PBEsol ΔSCF on r2SCAN+rVV10 geometries predicts that a surface Y atom (bonded to 5 O, and to Cl of the adsorbate; 1.5 Å below the adsorbate-free surface's top heavy atom; one of 3 alike) beside the adsorbed product of the step O-H* + TiCl4 → O-TiCl3* + HCl on hydroxylated bixbyite Y2O3(111), with 3.1 bridging OH per nm² (coverage 0.52 per nm²) (remark: its lab check passed, but had no case like this; the product may have lower forms; less sure for a transition metal in a compound) has an Y 3d5/2 relative binding energy (substrate line set to zero) of 0.35 eV.